[B3LYP-D4/C-PCM] first TS on the Sc–N cleavage pathway for attack of HF together with H3O⁺ on the ScN model cluster ScF2(H2O)-NHSc(OH)2(H2O) in water, 3 further explicit waters, etchant at 1 mol/L, its parts already together, a path on which the metal first binds the new group; at this point: Sc-F forms: r(Sc–N_leaving) = 2.166 Å, magnitude of the unstable-mode frequency = 115 cm-1, Sc-F distance (forming bond) = 2.971 Å, attack angle relative to the bond to the leaving group = 92 degrees